DFT-PBEsol predicts that LaIr5 [P6/mmm] has an energy of formation of -0.22 eV/atom.

DFT-r2SCAN gives monoclinic CN$_{36}$Sc$_{30}$Ta$_6$ [Cm] (spin-unpolarized) an energy of formation of -1.99 eV/atom.

r2SCANh gives cubic In$_{16}$MnO$_{32}$Zn$_7$ [P-43m] an energy of formation of -1.78 eV/atom.

DFT-r2SCAN gives triclinic O$_{16}$Si$_7$Tc [P1] an energy of formation of -2.71 eV/atom.

DFT-r2SCAN gives monoclinic C$_{36}$Hf$_{12}$NZr$_{24}$ [P2/m] (spin-unpolarized) an energy of formation of -0.99 eV/atom.

r2SCAN+rVV10 gives La2Rh4SnSb3 [P-4m2] an energy of formation of -0.94 eV/atom.

r2SCAN+rVV10 gives monoclinic As$_7$Ge$_8$Te$_{20}$V [Cm] an energy of formation of -0.05 eV/atom.

r2SCAN+U predicts that RaCd2V2O8 [I41/acd] has an energy of formation of -2.34 eV/atom.

DFT-r2SCAN gives tetragonal S$_4$Sc$_4$Se [I4/m] an energy of formation of -2.15 eV/atom.

r2SCAN+rVV10 gives Na2Pb3Br8 [C2/m] an energy of formation of -1.24 eV/atom.

HSEsol predicts that tetragonal Cd$_8$HgMg$_4$Te$_{16}$Zn$_3$ [I-4] has an energy of formation of -0.64 eV/atom.

r2SCAN+rVV10 predicts that BaPtSn3 [I4mm] has an energy of formation of -0.76 eV/atom.

r2SCAN+rVV10 predicts that Li3Au [Fm-3m] has an energy of formation of -0.35 eV/atom.

DFT-r2SCAN predicts that orthorhombic Y2MnCo2 [Immm, orthorhombic] has an energy of formation of -0.08 eV/atom.

r2SCAN+U predicts that rhombohedral BiGaO$_6$SrTi [R3] has an energy of formation of -2.59 eV/atom.

DFT-r2SCAN predicts that hexagonal Ba$_3$FeN$_3$ [P6$_3$/m] has an energy of formation of -0.74 eV/atom.